Simulation summary

[DD-r²SCAN + one-dimensional multiphonon theory with HSE06 coupling] fluorite CaF2, La at the Ca position, spin magnetic moments of 1 and 0 μB in charge states 0 and -1, respectively, metastable in charge state -1 (remark: a lower electronic state was found; such values missed their lab check badly, and real capture can be far faster): direct multiphonon electron capture cross-section at 300 K, charge state 0 = 4.4e-15 cm²
[RPBE + harmonic transition-state theory on rescaled rev-vdW-DF2 geometries and vibrations] out-diffusion of nitrogen at the (110) face of tungsten, adsorbate density 10.5 N nm⁻² (6/cell), subsurface-to-surface path of the weakest-bound atom between its lowest-energy sites, initial depth up to 2.15 Å, remaining adsorbates on the surface (remark: not checked against measurements; the saddle leads to a state with another adatom moved): log₁₀[k(200 °C)/s⁻¹] = 0.9, log₁₀[k(300 °C)/s⁻¹] = 3.0, log₁₀[k(400 °C)/s⁻¹] = 4.5
[ωB97M-V/SMD//B3LYP-D4 with no outer waters] aqueous equilibrium [Cu(C2H3O2)2]⁻ + C2H3O2⁻ ⇌ [Cu(C2H3O2)3]²⁻, ligand, in any protonation state: acetate (remark: this method missed its lab check; the method's mean absolute error on like measurements is 9.3 log units): log10 K_assoc at T = 25 °C = -5.0, ΔG°_rxn(25 °C) = 28.6 kJ/mol
[r²SCAN] Li on W's site in amorphous W36Si14N50, mean over sites (remark: not checked against measurements; a learned potential made the glass; only 1 site gave a value; sites were chosen for an easy hop of the host's atom): vacancy binding energy, Eb, with a neighbouring W vacancy (positive if attractive) = -0.30 eV, Ea(vacancy hop) − Ea(W self-hop), from barrier difference minus vacancy binding = -1.01 eV
[rev-vdW-DF2] reaction Ni(CH2CHCH2)(Cp)* → Ni(CH2CHCH)(Cp)* + H* on Al/Ni-terminated NiAl(110) precovered with 4.3 C2H5 per nm², periodic surface cell of 0.94 square nanometres (remark: this method missed its lab check on clean surfaces' barriers; the layer rearranges into a higher form than its reference, and a lower one may exist): activation energy from the adsorbed reactant = 1.34 eV, apparent activation barrier, referenced to the gas-phase reactant = 0.96 eV, transition-state destabilisation relative to the clean surface, both energies referenced to the gas (positive = less stable) = 0.59 eV
[GGA-PBEsol] lone Zn adatom on stepped Ti(0001) at the B step (triangular microfacet): nearest-neighbor Ti distance at the step foot = 2.67 angstrom, unsigned Hirshfeld atomic spin moment at the foot of the step = 0.00 μB
[PBE0-D3(BJ)/SMD//B3LYP-D4 with no outer waters] aqueous conversion of [Ce(C3H2O4)2(H2O)4]⁻ (square antiprismatic, doublet, ligand bound by 4 carboxyl O) to [Ce(C3H2O4)2(H2O)3]⁻ (pentagonal bipyramidal, doublet, ligand bound by 4 carboxyl O), balanced by liquid water; ligand, in any protonation state: malonate (remark: not checked against measurements): ΔG° at 25 °C = -0.5 kJ/mol
[HSE06] Ge, Zn at an interstitial site, at the measured lattice, charge +1, spin 1/2, about Td symmetry, nucleus: Ge with 4 Ge at 2.45 to 2.51 Å and 1 Zn at 2.87 Å, 2.87 Å from the atom with the most spin, mean of 6 alike (remark: probably depends on the cell's size; the isotropic part lacks core polarization): isotropic component of the germanium-73 hyperfine tensor = -12.4 MHz, anisotropic ⁷³Ge hyperfine coupling constant b (A∥ = a + 2b) = -0.17 MHz
[HSE06] Ge replacing In near the interface of an amorphous HfO2 layer on amorphous In3GaZn2O8, a-In3GaZn2O8 side, 0.7 Å from interface 2, site with 6 O nearest neighbors (remark: one site in one model; this method missed its lab check): disproportionation energy U_eff for 2 D^q → D^(q+1) + D^(q−1), q = 0 = -1.06 eV
[HSE06] AlN, complex formed by Li at the Al position and Zn at the Al position, charge -1, spin 1, about Cs symmetry, nucleus: Al with 4 N at 1.87 to 1.91 Å, 1.91 Å from the atom with the most spin (remark: the isotropic part lacks core polarization): smallest-magnitude principal component of A(²⁷Al) = -10.9 MHz, intermediate-magnitude principal value of the ²⁷Al hyperfine tensor = -12.8 MHz, principal ²⁷Al hyperfine coupling of largest magnitude = -13.0 MHz
[TASK on r²SCAN+rVV10 geometries] ferroelectric o-phase (Pca21) Hf0.5Zr0.5O2 (001) layer between two grounded Ti-terminated TiN (111) contacts, 8 cation planes, ordered alloy model, TiN in the rock-salt structure strained to fit the film, abrupt interfaces with a single polar domain, P counted from cubic fluorite, top-interface first electrode plane with its metal swapped for Al, polarized away from the top interface (remark: not checked against measurements; the film became distorted at an interface; the reference film became distorted at an interface): change in the top-interface n-type Schottky barrier height relative to the unmodified interface = -0.08 eV
[r²SCAN] 3C-SiC (F-43m) with Se on 3.12% of the Si sites (1.5×10²¹ cm⁻³), periodic array of neutral dopants, at the undoped r2SCAN lattice, site symmetry -43m, no spin-orbit coupling (remark: not checked against measurements; another form is close in energy, and other methods may prefer it; the mass is rough, as the band is strongly mixed): doped-to-undoped band velocity ratio at the Fermi surface, corrected for supercell band folding = 0.75
[RPBE] single ruthenium adatom on two pseudomorphic layers of Mo on Ru(0001) (remark: not checked against measurements; the search for paths was incomplete; a lower route may have been missed; the adatom is partly embedded, or the surface buckles under it; the added element's arrangement is assumed): hopping diffusion barrier E_hop along the lowest-barrier direction = 0.388 eV, activation energy for adatom hopping in the second easiest direction = 0.388 eV
[PBEsol on HSE06 geometries] HfZrO4 in Pc, C on O's site next to Si on Hf's site, polar orthorhombic phase, Hf and Zr in alternate (001) planes, charge +1, spin 1/2, on the O site with 2 Hf and 1 Zr at a mean 2.11 Å, about C1 symmetry, nucleus: Zr with 7 O at 2.09 to 2.26 Å, 3.12 Å from the atom with the most spin: ⁹¹Zr quadrupole coupling constant CQ = -38.9 MHz, net spin within the atom's Voronoi cell = 0.013 electrons
[r²SCAN] V_O migration along the (100) twin boundary of monoclinic HfO2, net charge 0 e (remark: this method missed its lab check; not relaxed in its magnetic state): E_seg relative to the same defect in bulk HfO2 (negative = bound) = 0.02 eV
[LAK on r²SCAN geometries] a-GaZnO (Ga:Zn = 2:1), H atom (of a hydroxyl; nearest O at 0.989 and 1.62 Å; its O has Ga at 1.88 Å (which has 5 O), Zn at 1.90 Å (4 O)) at interstitial H (charge +1; as a hydroxyl; nearest metals Ga at 2.4 Å, Zn at 2.5 Å, Zn at 2.6 Å, Ga at 2.7 Å and Ga at 3.0 Å) (remark: such values missed their lab check, which had only other elements; a learned potential made the glass; includes a lasting rearrangement of the glass): nuclear quadrupole coupling constant C_Q of ²H = 0.208 MHz, EFG asymmetry parameter η = 0.08
[optB88-vdW//rev-vdW-DF2] SiHI2 adsorbed on Si-terminated Mo3Si(110) precovered with 3.7 N(CH3)2 per nm², 1.35 nm² cell (remark: the same calculation in rev-vdW-DF2 missed its lab check on clean surfaces; the layer rearranges into a higher form than its reference, and a lower one may exist; an adsorbed state may be short-lived; the search may have missed a lower arrangement of the layer): change in adsorption energy relative to the clean surface (positive = weaker binding) = 0.69 eV
[LAK on r²SCAN geometries] ZnSe (F-43m) with In on 6.25% of the Zn sites (1.4×10²¹ cm⁻³), periodic array of neutral dopants, at the undoped r2SCAN lattice, no spin-orbit coupling (remark: not checked against measurements; its carriers are neither clearly free nor bound): doping-induced valence band edge shift (aligned at the host cores) = 0.003 eV, spectral weight PKm(k) of the valence band edge state = 97 %, In-projected weight of the valence-band edge = 0.8 %, valence band edge spin splitting (minority minus majority) = 0.025 eV
[RPBE//rev-vdW-DF2] SiHI2 on Si-terminated tetragonal WSi2(112) in the presence of preadsorbed bromine (6.4 × 10¹⁴ atoms/cm²), periodic surface cell of 1.24 square nanometres (remark: the same calculation in rev-vdW-DF2 missed its lab check on clean surfaces; the surface itself rearranges; the layer rearranges into a higher form than its reference, and a lower one may exist; an adsorbed state may be short-lived; the layer has a lower arrangement that the search missed): change in adsorption energy relative to the clean surface (positive = weaker binding) = 1.94 eV
[r²SCAN+rVV10] shorted capacitor of polar (Pca21) Hf0.5Zr0.5O2 (001) on Ti-ended TiN(111) and under Mo(110), 8 cation planes thick, ordered alloy, rock-salt TiN and bcc Mo strained to fit the film, abrupt single-domain model, polarization counted from cubic fluorite, polarized toward the top interface, planes counted from the interface that the polarization points away from (remark: not checked against measurements): mean Bader charge per cation in cation plane 7 = 2.66 e, mean Bader charge per cation in cation plane 8 = 2.25 e
[harmonic transition-state theory on optB88-vdW//rev-vdW-DF2] CH3CH2I* → CH3CHI* + H* on Ir(111) precovered with 1.9 hfac nm⁻², 1.61 nm² cell, hfac: hexafluoroacetylacetonate (remark: the same calculation in rev-vdW-DF2 missed its lab check on clean surfaces' barriers): decadic logarithm of the forward rate coefficient in s⁻¹ at 200 °C = 3.7, decadic logarithm of the forward rate coefficient in s⁻¹ at 300 °C = 5.2, decadic logarithm of the forward rate coefficient in s⁻¹ at 400 °C = 6.2, log₁₀(k_−1/s⁻¹), reverse step, per site with θ = 1 for each reacting adsorbate, T = 300 °C = 7.6
[GGA-PBEsol] GaN(0001) with three NH2 and one NH3 per four surface Ga atoms (one adsorbate on each), band of the torsion of NH2 bonded to Ga (mixed with the Ga-N stretch of NH2 bonded to Ga; the 2nd highest in wavenumber of 4 such; one mode per cell), slab model with a cell area of 1.0 nm² (remark: not checked against measurements; the slab has an unscreened polarization field): IR intensity per cell with the field normal to the surface = 0.2 km/mol
[r²SCAN] amorphous Ga-Zn oxide (Ga:Zn = 1:1), Ga atom (bonded to 4 O and 1 H; to 5 O without the defect; 2.06 Å from the defect) at an O vacancy holding one H (charge +1; as H on metal; the missing O was bonded to 1 Ga and 3 Zn; nearest metals Zn at 1.7 Å, Zn at 2.0 Å, Ga at 2.1 Å, Zn at 2.9 Å and Ga at 3.4 Å) (remark: not checked against measurements; a learned potential made the glass; without the cell's charged background, about 0.2 eV higher per unit of positive charge; with the core hole its sign may differ): Ga 1s binding energy shift in the initial-state approximation, relative to the Ga mean in the pristine film = 0.14 eV, initial-state ΔBE(Ga 1s) vs. the same atom without the defect = 0.60 eV
[GGA-PBEsol] OH-terminated α-cristobalite SiO2(101) with 4.9 single Si-OH groups per nm², band of the umbrella of CH3 bonded to Si (2 modes per cell) at the reacting site after the step O-H* + SiMe3(OMe) → O-SiMe2(OMe)* + CH4, slab model with a cell area of 1.6 nm² (remark: not checked against measurements; the product may have lower forms): IR intensity per cell with the field normal to the surface = 58 km/mol
[r²SCAN+rVV10] a single Cr adatom at a close-packed step of Rh(100) (remark: this method missed its lab check on barriers; the program warned about an electronic state; functionals disagree on its spin; the slab's magnetism may be an artefact): energy barrier for adatom hops across the upper terrace = 0.668 eV, activation energy for adatom hopping along the foot of the step = 0.483 eV, step-edge crossing barrier for a downward hop, referenced to the adatom at the upper edge = 1.033 eV, excess energy of the hop-down transition state over the terrace-hop transition state = 0.484 eV, step-descent barrier by exchange, from the upper step edge = 1.006 eV, ES barrier for descent by exchange, E_saddle(step) − E_saddle(terrace) = 0.458 eV
[HSE06 on r²SCAN geometries] SiC in F-43m, Mg on Si's site at the C core of the 90° Shockley partial, Burgers vector 1/6⟨112⟩, line along ⟨110⟩, glide plane (111), core structure: glide set, with the double-period reconstruction, one defect per 12.3 Å of line (remark: the same calculation in r2SCAN missed its lab check in Si): defect–dislocation binding energy at midgap EF, q = 0 at the core and q = -1 in the bulk, positive for attraction = 1.74 eV, defect–dislocation interaction energy at defect charge q = 0, with attraction counted as positive = 2.05 eV, defect–dislocation interaction energy at defect charge q = -1, with attraction counted as positive = 1.59 eV, defect–dislocation interaction energy at defect charge q = -2, with attraction counted as positive = 1.10 eV
[r²SCAN+rVV10] Si28B6P4O75 model of BPSG with three B and two P for every 14 Si, reaction Si-O + HBr → Si-Br + H-O of one molecule with one Si-O bond, attack on the Si of one SiO4 unit, at a 1.6 Å bond selected for a low-lying product, leaving O attached to 1 B and 1 Si at an angle of 140° (remark: barely checked against measurements; the glass is a bond-switching model; probably about 0.2 eV too low, to judge by coupled cluster on molecules): relative TS energy ΔETS (w.r.t. the gas-phase reactant and guest-free glass) = 1.49 eV, activation energy Ea from the lowest-energy pre-reaction state at the bond = 1.79 eV
[PBE0-D4//rev-vdW-DF2] solid Fe(C5Me5)(C4H4N) (C4H4N has SMILES c1cc[n-]c1), disordered molecular crystal modeled as ordered, space group P21/c, 4 formula units in the primitive cell (remark: the same calculation in rev-vdW-DF2 missed its lab check on differences between like compounds): static sublimation energy without vibrational contributions = 88.1 kJ/mol, subl. enthalpy (298 K) = 82.5 kJ/mol, ΔE_disp (D4 part of the static sublimation energy) = 95.2 kJ/mol
[harmonic transition-state theory on rev-vdW-DF2] MoF5* → MoF4* + F* on Mo(110) precovered with 3.6 C2H5/nm², periodic surface cell of 1.12 square nanometres (remark: this method missed its lab check on clean surfaces' barriers; it may split as it lands; may be too fast, as any rise to the separated fragments isn't counted): decadic logarithm of the forward rate coefficient in s⁻¹ at 200 °C = 9.0, decadic logarithm of the forward rate coefficient in s⁻¹ at 300 °C = 9.7, decadic logarithm of the forward rate coefficient in s⁻¹ at 400 °C = 10.1
[rev-vdW-DF2//r²SCAN+rVV10] hydroxylated rutile SnO2(110), with 4.7 terminal OH and 4.7 bridging OH per nm², reaction O-Sn(tBu)(NMe2)2* + H2O → O-Sn(tBu)(NMe2)(OH)* + HNMe2 (co-reactant's ligand exchange; following O-H* + Sn(tBu)(NMe2)3 → O-Sn(tBu)(NMe2)2* + HNMe2; the grafted Sn is bonded to one O of the surface), 1.29 nm² cell (remark: not checked against measurements; sensitive to the slab's thickness): adsorption energy before reaction (negative if bound) = -0.58 eV, E_rxn at the most stable site found (separated products vs. separated reactants) = -0.28 eV
[PBE0-D3(BJ)/SMD//B3LYP-D4] the aqueous cleavage of the Si-Si bond of Si(OH)3-SiF3 (a cluster model of silicon) by OH⁻, 3 further explicit waters, etchant at 1 mol/L, associative path (remark: this method missed its lab check): Gibbs energy of the fourth transition state relative to the separated reactants (Si-O forms and 2 H transfers, 25 °C) = -2.3 kJ/mol, Gibbs free energy of the product complex relative to the separated reactants at 25 °C = -105.3 kJ/mol
[rev-vdW-DF2] XeF2 adsorbed on the bare (111) facet of Pd, non-dissociative adsorption, θ = 0.95 nm⁻² (remark: at best metastable, as a reacted form is lower in r2SCAN+rVV10): shortest F-Pd bond length between adsorbate and surface = 2.15 angstrom